{"compound": "Zn2SSe", "space_group": "P3m1", "system": "+3% biaxial strain in the (11-20) plane", "method": "Stillinger-Weber (force field)", "energy relative to the unstrained cell [meV/atom]": 14.67, "mean in-plane stress, positive in tension [GPa]": 3.588}
{"compound": "Bi3AsO7", "space_group": "P-1", "system": "+1% biaxial strain in the (001) plane", "method": "DFT (PBE)", "energy relative to the unstrained cell [meV/atom]": 0.932, "mean in-plane stress, positive in tension [GPa]": 1.296}
{"compound": "WMoSe4", "system": "2D sheet, +1.5% uniaxial strain in its plane, at right angles to a shortest lattice vector, other dimensions held", "method": "DFT (PBEsol)", "energy relative to the unstrained cell [meV/atom]": 2.476, "uniaxial stress, positive in tension [N/m]": 1.764}
{"compound": "Pb2BiNbO6", "space_group": "Amm2", "system": "-1% uniaxial strain along [001]", "method": "DFT (PBE)", "energy relative to the unstrained cell [meV/atom]": 0.224, "uniaxial stress, positive in tension [GPa]": -0.163}
{"compound": "Ga2AlN3", "space_group": "I-4m2", "system": "+4.5% shear strain between [100] and [001]", "method": "DFT (PBEsol)", "energy relative to the unstrained cell [meV/atom]": 11.17, "shear stress [GPa]": 7.187}
{"compound": "Sb2STe2", "space_group": "R3m", "system": "+1.5% biaxial strain in the (0001) plane", "method": "SevenNet-0+D3(BJ) (machine-learned potential)", "energy relative to the unstrained cell [meV/atom]": 1.605, "mean in-plane stress, positive in tension [GPa]": 0.584}
{"compound": "ilmenite-type manganese metagermanate", "system": "+2.4% biaxial strain in the (0001) plane, other dimensions held", "method": "PET-OMat-S (machine-learned potential)", "energy relative to the unstrained cell [meV/atom]": 16.15, "mean in-plane stress, positive in tension [GPa]": 9.335}
{"compound": "marcasite FeS2", "space_group": "Pnnm", "system": "+0.8% uniaxial strain along [001]", "method": "PET-MAD-S 1.6+D3(BJ) (machine-learned potential)", "energy relative to the unstrained cell [meV/atom]": 0.754, "uniaxial stress, positive in tension [GPa]": 2.236}
{"compound": "AgAlSSe", "space_group": "R3m", "system": "+3% biaxial strain in the (0001) plane", "method": "DFT (PBE)", "energy relative to the unstrained cell [meV/atom]": 12.10, "mean in-plane stress, positive in tension [GPa]": 2.789}
{"compound": "SnGeSeTe", "system": "2D sheet, -1.6% uniaxial strain along a shortest lattice vector", "method": "DFT-LDA", "energy relative to the unstrained cell [meV/atom]": 1.070, "uniaxial stress, positive in tension [N/m]": -0.929}
{"compound": "niobium(IV) oxide", "space_group": "I41/amd", "system": "-3% biaxial strain in the (001) plane", "method": "PET-OMat-S (machine-learned potential)", "energy relative to the unstrained cell [meV/atom]": 49.66, "mean in-plane stress, positive in tension [GPa]": -23.25}
{"compound": "Mg2InVO6", "space_group": "Cc", "system": "+2% biaxial strain in the (001) plane", "method": "PET-OMAD-S (machine-learned potential)", "energy relative to the unstrained cell [meV/atom]": 4.502, "mean in-plane stress, positive in tension [GPa]": 2.905}